Mo4Al3Ge5 [Pm]
functional: r2SCAN
remark: the magnetic order is undecided
largest atomic magnetic moment: 0.23 Bohr magnetons
Js: 0.00 T
abs((N_↑ − N_↓)/(N_↑ + N_↓)) at EF: 0.00 %
energy advantage of parallel spin alignment over the best alternative arrangement: -1 meV per magnetic atom

Hf2TeO6 [P21/c], start: r²SCAN
functional: G0W0 from r2SCAN
minimum direct G0W0 band gap (r2SCAN starting point): 5.15 eV
smallest vertical gap minus band gap by single-shot GW on r2SCAN orbitals: 0.16 eV

Pa3Rh3Sb4 [R3m]
functional: r2SCAN
density: 9.22 g/cm^3
ΔE vs. competing phases: 275 meV per atom
cohesive energy of the solid: 5.23 eV per atom

Ba₃Sc₂Si₃Te₁₂ [Ia3̄d]
functional: r2SCAN+rVV10
B0: 41 GPa

Nb3V3O8 [P-1]
functional: r2SCAN+U
B0: 167 GPa

NZr₂ [P4₂/mnm]
functional: r2SCAN
heat of formation: -1.38 eV per atom

Ag₂BaGeS₄ [I222]
functional: HSE06
computed direct gap Eg^dir: 1.79 eV

Be₂N₃V [Cmc2₁]
functional: r2SCAN
modulus of rigidity: 109 GPa
Young's modulus: 276 GPa